Simulation summary

1. the reaction MoCl5* + SiH3* → MoCl4* + SiH3Cl* on Si-terminated Mo3Si(110): r2SCAN+rVV10//rev-vdW-DF2 (remark: the same calculation in rev-vdW-DF2 missed its lab check; close to its periodic image, so may depend on the cell's size) activation energy relative to the separately adsorbed reactants 1.22 eV
2. amorphous InGaZnO4 of low density (5.53 g/cm³), O atom (bonded to 2 In, 1 Ga and 1 Zn; 3.47 Å from the defect) at an O vacancy holding one H (charge -1; as H on metal; the missing O was bonded to 2 In and 1 Zn; nearest metals Zn at 1.7 Å, In at 1.7 Å, In at 2.3 Å, Zn at 3.2 Å and In at 3.3 Å): r²SCAN (remark: not checked against measurements; a learned potential made the glass; metals trap two of the electrons, and in HSE06 such forms are almost never as stable as charge +1; without the cell's charged background, about 0.2 eV higher per unit of positive charge; with the core hole its sign may differ) O 1s binding energy shift in the initial-state approximation, relative to the O mean in the pristine film 0.30 eV, initial-state oxygen 1s core-electron binding energy minus that of the same atom without the defect -0.34 eV
3. amorphous Al2O3 with 7.2 OH per nm², reaction C6H6O3P* + H* → PhPO3H2 at a full inhibitor layer of phenylphosphonic acid (bound by PhPO3H2 + OH* → PC6H6O3* + H2O; 3.6 per nm²), 1.11 nm² cell: transition-state theory on r2SCAN+rVV10 (remark: this method missed its lab check on layers' densities and losses; one patch of a glass that a learned potential made; other bonds change too; the loss may only thin the layer; the saddle may be that of another motion; the slab has a lower form; with estimated vibrations) log10 of the site-normalised net rate (s⁻¹) at 150 °C, parallel reactions not considered -32.1, log10 of the site-normalised net rate (s⁻¹) at 250 °C, parallel reactions not considered -22.5, log10 of the site-normalised net rate (s⁻¹) at 350 °C, parallel reactions not considered -16.0, log10 of the site-normalised net rate (s⁻¹) at 450 °C, parallel reactions not considered -11.3
4. surface reaction CH₃CH₂C(O)CHCHCHC_ads → CH₃CH₂C(O)CHCCHC_ads + H_ads on single-crystal Ru(0001): rev-vdW-DF2 r(C···H) of the scissile bond in the transition structure 1.57 Å, TS imaginary mode frequency with a frozen slab (absolute value) 819 cm⁻¹, net atomic Bader charges summed over the adsorbate in the transition state -1.12 e, zero-point vibrational energy correction to the forward reaction barrier -0.11 eV